Computed values

Q: What does vdW-DF-C09 give for YNiAuZn (R3m) (on the lattice of YNiCuZn)?
A: The electronic density of states near the Fermi level (within about 0.2 eV) is 0.519 states/eV per atom and the average electron speed at the Fermi level is 5.447 10⁵ m/s.

Task: estimate the r²SCAN result for monoclinic HfZrGe$_2$O$_8$ (Cm, No. 8) (pressure: 10 GPa).
Answer: lattice parameter a 10.54 angstrom, b 3.775 angstrom, c 7.529 angstrom, D$_{calc}$ 6.447 g/cm³, mean distance to the closest neighbouring atom 1.881 angstrom and shortest bond length from O to its first coordination sphere 1.830 angstrom